{"compound": "a (110) superlattice of perovskite SrTiO3 and LaAlO3", "system": "3 and 1 cation planes in turn, stress-free, space group Pmma", "method": "r2SCAN+rVV10", "remark": "not checked against measurements", "mean aluminum–ligand distance [Å]": 1.921, "smallest nearest-neighbor distance around Al [Å]": 1.908, "effective number of nearest neighbors around Al": 6, "largest Al displacement magnitude u_max from ideal positions [Å]": 0.00, "largest O displacement magnitude u_max from ideal positions [Å]": 0.21}